1. MgSiN2 in P3m1, neutral Si-on-Mg antisite, 36-atom cell, from the pure elements: DFT (PBEsol) defect formation energy 1.48 eV
2. MoP in P-6m2, (11-20) facet, 4.8 Å thick layer: DFT (PBEsol) (remark: doubtful) density of states within about 0.2 eV of the Fermi level 0.404 states/eV per atom
3. HfZr2N3 in P-3m1, (10-10) facet, 11.0 Å thick layer: DFT-LDA density of states within about 0.2 eV of the Fermi level 0.375 states/eV per atom
4. MgZnAl4O8 in F-43m, neutral v_O defect (next to 3 Al and 1 Zn), supercell size: 28 atoms, reference: pure elements: SevenNet-l3i5 (machine-learned potential) defect formation energy 6.24 eV
5. InAlO3 in C2/m, (100) surface, 18.9 Å film: PBE+D3(BJ) ionization potential 6.69 eV
6. Al4SbPAs2 in Pm: HSE06@PBE calculated widest gap near the Fermi level 1.295 eV, calculated gap between filled and empty levels 1.295 eV
7. ZrSnS4 in P-3m1, neutral v_S defect (next to 3 Zr), supercell size: 24 atoms, reference: pure elements: r2SCAN+rVV10 (remark: doubtful: it includes the strain energy of another functional's geometry) defect formation energy 4.09 eV
8. Mg6S2Se3Te in P3m1, Sb_S defect (site 1 of 2), 1 out of 6: r2SCAN meta-GGA net spin moment of the cell 0.903 μB, largest spin moment on one atom 0.209 μB